With r²SCAN, we obtain for SnGeSi4 in P3m1 (uniaxially strained by -0.8% along [0001]) an average transverse strain of 0.146 %.

With r²SCAN, we obtain for SrMg2Sn2 in I4/mmm (uniaxially strained by +2.4% along [110]) an average transverse strain of -0.690 %.

With r²SCAN, we obtain for FePt2Ni in P4/mmm (-0.75% uniaxial strain along [001]) an average transverse strain of 0.271 %.

Calculations on TeAsCl in P6_3mc (uniaxially strained by +2.4% along [1-100]) with HSE06+D3 yield an average transverse strain of -0.566 %.

With r²SCAN, we obtain for Zn2PBr in I-42d (uniaxially strained by -1.5% along [001]) an average transverse strain of 0.594 %.

Calculations on ordered Mg0.2Hg0.6Zn0.2Te in R3m (uniaxially strained by +1.2% along [11-20]) with r²SCAN yield an average transverse strain of -0.397 %.

With r²SCAN, we obtain for ZrAuAl in P63/mmc (+1.5% uniaxial strain along [11-20]) an average transverse strain of -0.543 %.

Calculations on BP in P-6m2 (uniaxially strained by -3% along [1-100]) with r²SCAN+rVV10 yield an average transverse strain of 0.363 %.

Calculations on ilmenite CdSnO3 (uniaxially strained by +0.75% along [11-20]) with r²SCAN yield an average transverse strain of -0.269 %.

With r²SCAN, we obtain for Ga2SiTe in I-42d (uniaxially strained by +1% along [001]) an average transverse strain of -0.298 %.

With r²SCAN, we obtain for ordered In0.2Ga0.8As0.4Sb0.6 in R3m (uniaxially strained by -1.5% along [0001]) an average transverse strain of 0.304 %.

With r²SCAN+rVV10, we obtain for W3MoSe2Te6 in P3m1 (-1.2% uniaxial strain along [1-100]) an average transverse strain of 0.232 %.

Calculations on ZrSn2S2Se4 in P3m1 (uniaxially strained by +1.2% along [0001]) with r²SCAN+D3(BJ) yield an average transverse strain of -0.063 %.

Calculations on ordered Ga0.5Al0.5Sb in P3m1 (uniaxially strained by +1% along [0001]) with HSE06 yield an average transverse strain of -0.167 %.

With HSE06, we obtain for 15R-SiC (uniaxially strained by -1.6% along [11-20]) an average transverse strain of 0.229 %.

With r²SCAN, we obtain for La2Rh4NiPdB2 in I4/mmm (-3% uniaxial strain along [001]) an average transverse strain of 0.840 %.